DFT results

r2SCAN+rVV10 with HSE06 band edges run on α-SnWO4 (010) with a c-BN (110) overlayer finished: valence band discontinuity ΔEv (positive if higher in BN) = -1.89 eV, conduction band discontinuity ΔEc (positive if higher in BN) = 2.13 eV
r2SCAN+rVV10 run on orthorhombic beryllium silicon nitride (100)/titanium dioxide (100) (P42/mnm) junction finished: work of separation = 2.43 J/m², shortest interatomic distance across the interface = 1.65 Å, interfacial dipole energy = -0.477 eV
r2SCAN with HSE06 band edges run on Pd on GaAs(001) (remark: this method failed a lab check: a barrier's change between two contacts on one III–V crystal; this method failed a lab check: a barrier's change between two nitrides or other such compounds on Si or Ge) finished: electron Schottky barrier = 0.718 eV, hole Schottky barrier = 0.508 eV [measured: Pd on GaAs: Schottky barrier for electrons = 0.93 eV (300 K, n-type; average where reported values spread), Schottky barrier for holes = 0.485 eV (p-type, I-V)]
HSE06+SOC run on junction between aluminum antimonide and indium antimonide on a (001) InAs0.4375Sb0.5625 substrate finished: conduction band discontinuity ΔEc (positive if higher in InSb) = -0.623 eV, valence band discontinuity ΔEv (positive if higher in AlSb) = -0.469 eV, computed bandgap of AlSb = 1.21 eV, computed bandgap of InSb = 0.116 eV
r2SCAN+rVV10 run on 1T-PdTe2 (0001)/C15 HfMo2 (111) junction finished: work of separation = 2.87 J/m², shortest interatomic distance across the interface = 2.60 Å, ΔΦ (PdTe2 relative to HfMo2) = 1.17 eV
derived from HSE06 and from an estimate of the branch point (r2SCAN) run on Zn4Se3S (space group R3m) finished: shifted CNL position E_CNL − EV = 1.507 eV
HSE06+SOC run on GaP/Al0.1875Ga0.8125As0.875P0.125 on GaP(001) finished: conduction band discontinuity ΔEc (positive if higher in Al0.1875Ga0.8125As0.875P0.125) = -0.0776 eV, valence band discontinuity ΔEv (positive if higher in GaP) = -0.531 eV, computed bandgap of GaP = 2.22 eV, computed bandgap of Al0.1875Ga0.8125As0.875P0.125 = 1.61 eV
r2SCAN+rVV10 with HSE06 band edges run on R-3m NaErS2(0001) on P4/nmm PbClF(001), fit 2 (remark: 4f levels left out) finished: valence band discontinuity ΔEv (positive if higher in NaErS2) = 3.87 eV, conduction band discontinuity ΔEc (positive if higher in NaErS2) = 2.72 eV
r2SCAN+rVV10 with HSE06 band edges run on titanium dioxide (100) (P42/mnm) with a cubic lanthanum hafnate (110) overlayer finished: valence band discontinuity ΔEv (positive if higher in La2Hf2O7) = -0.0785 eV, conduction band discontinuity ΔEc (positive if higher in La2Hf2O7) = 2.45 eV
r2SCAN+rVV10 run on F-43m ZnS(100) on R-3m CdCN2(01-12) finished: work of separation = 0.702 J/m², shortest interatomic distance across the interface = 2.08 Å, interfacial dipole energy = 0.819 eV
r2SCAN+rVV10 with HSE06 band edges run on P63/mmc Re(0001) on P63/mmc GaSe(0001), fit 2 (remark: this method failed a lab check: a barrier's change between two metals on one substrate) finished: electron Schottky barrier = 0.541 eV, hole Schottky barrier = 1.25 eV
r2SCAN with HSE06 band edges run on film of NbY on a-HfO2 (remark: a learned potential made the glass; doubtful) finished: hole Schottky barrier = 4.58 eV
r2SCAN+rVV10 with HSE06 band edges run on Pna21 MgSiN2(010) on R-3 MgPdF6(01-12) finished: valence band discontinuity ΔEv (positive if higher in MgSiN2) = 2.93 eV, conduction band discontinuity ΔEc (positive if higher in MgSiN2) = 4.28 eV
r2SCAN+rVV10 run on Pca21 ZrO2(110) on R-3c PrAlO3(11-20) finished: work of separation = 2.61 J/m², shortest interatomic distance across the interface = 1.87 Å, interfacial dipole energy = -0.884 eV
r2SCAN+rVV10 with HSE06 band edges run on tetragonal Ba4As2O (101) with a monoclinic magnesium tungstate (010) overlayer finished: valence band discontinuity ΔEv (positive if higher in MgWO4) = -4.18 eV, conduction band discontinuity ΔEc (positive if higher in MgWO4) = -0.497 eV
r2SCAN+rVV10 run on cubic yttrium oxide (110)/orthorhombic yttrium orthoaluminate (100) junction, lattice match 2 finished: work of separation = 1.81 J/m², shortest interatomic distance across the interface = 2.20 Å, interfacial dipole energy = -1.31 eV